DFT results

[HSE06 on r2SCAN geometries] low-density amorphous structure of InGaZnO₄ at 5.24 grams per cubic centimetre, O atom (bonded to 1 In, 1 Ga and 2 Zn; 3.76 Å from the defect) at interstitial H (charge +1; as a hydroxyl; nearest metals Ga at 2.5 Å, Ga at 2.6 Å, Zn at 2.6 Å, In at 2.7 Å and Ga at 2.9 Å) (remark: such values missed their lab check; a learned potential made the glass): ¹⁷O C_Q = 2.09 MHz